r²SCAN run on cubic trizinc dinitride finished: bulk modulus B = 152 GPa
LDA run on Li2BaGa2O2N2 (P42/m) finished: bulk modulus B = 115 GPa